With r2SCAN+rVV10, we obtain for Rb3Ag2CeCl9 in P-3m1, #164 a net magnetic moment μ of 0.0 μB/atom.

With r2SCAN meta-GGA, we obtain for orthorhombic CaYAu$_2$ in Amm2, #38 a real part of the dielectric constant at a wavelength of 633 nm of -6.1 and an imaginary dielectric function ε$_2$(633 nm) of 9.3.

With r2SCAN meta-GGA, we obtain for monoclinic Sm$_2$MoO$_6$ an E$_f$ of -3.2 eV/atom.

With r2SCAN meta-GGA, we obtain for cubic MgSiF$_6$ in Fm$\bar{3}$m, #225 an occupation n_3p per Si atom of 0.6, a silicon 3p band centre (filled states only, valence band top at zero) of -4.48 eV, an occupation n_2p per F atom of 5.7 and a fluorine 2p band centre (filled states only, valence band top at zero) of -2.14 eV.